{"formula": "bare Ru(0001) slab", "case": "surface Ru atom (bonded to H and 9 Ru, and to 2 C of the adsorbate; 0.1 Å above the adsorbate-free surface's top heavy atom) beside intact adsorbed Ru(acac)3, adsorption density 0.63 nm⁻²", "xc": "r²SCAN+rVV10", "remark": "partly dissociated, with a bond stretched by over 18%", "bond length Ru-H [Å]": 1.83, "shortest bond length Ru-Ru [Å]": 2.61, "longest bond length Ru-Ru [Å]": 2.77, "shortest bond length Ru-C (to the adsorbate) [Å]": 2.43, "longest bond length Ru-C (to the adsorbate) [Å]": 2.48}